Computed values

Compound	Case	Theory	Remark	Result
trisilylamine adsorbed on hydroxylated monoclinic ZrO2(-111), with 4.5 bridging OH per nm²	molecular adsorbate, areal density 0.75 nm⁻²	ωB97M-V//r²SCAN+rVV10	not checked against measurements	adsorption energy (negative if bound) -1.54 eV
HF on O-precovered Mo(110) (half monolayer, threefold hollows, 2×1 periodicity)	molecular adsorbate, areal density 0.89 nm⁻²	rev-vdW-DF2	not checked against measurements; at best metastable, as a reacted form is lower in r2SCAN+rVV10	adsorption energy (negative if bound) -0.40 eV
H2S on the fully Ge–H terminated Ge(110) surface	molecular adsorbate, areal density 0.74 nm⁻²	rev-vdW-DF2//r²SCAN+rVV10	not checked against measurements	adsorption energy (negative if bound) -0.15 eV
NH2 on the fully Si–H terminated Si(111) surface	molecular adsorbate, areal density 0.87 nm⁻²	ωB97M-V//r²SCAN+rVV10	not checked against measurements; at best metastable, as a reacted form is lower in r2SCAN+rVV10; a bond of the surface opens	adsorption energy (negative if bound) -1.18 eV
O adatom on clean IrO2(110)	coverage of 0.83 nm⁻²	RPBE	the same calculation in r2SCAN+rVV10 missed its lab check; the thin slab distorts	adsorption energy (negative if bound) -3.82 eV; adsorption energy (against half a free O2 molecule) -0.92 eV
trimethyl(pyrrolidino)silane adsorbed on dried amorphous SiO2, with strained, exposed Si and 1.4 free OH per nm²	molecular adsorbate, areal density 0.69 nm⁻²	HSE06-D3//r²SCAN+rVV10	the same calculation in r2SCAN+rVV10 missed its lab check; one small patch, and a learned potential made the glass; the surface is metastable, as it has a lower form	adsorption energy (negative if bound) -1.92 eV
Hf(OtBu)4 adsorbed on β-Si3N4(0001) with 6.0 NH2 and 6.0 NH per nm²	molecular adsorbate, areal density 0.67 nm⁻²	r²SCAN+rVV10	not checked against measurements	adsorption energy (negative if bound) -0.96 eV
SiBr4 adsorbed on bare α-Al2O3(0001)	coverage 0.73 per nm², intact	HSE06-D3//r²SCAN+rVV10	not checked against measurements; at best metastable, as a reacted form is lower in r2SCAN+rVV10	adsorption energy (negative if bound) -1.09 eV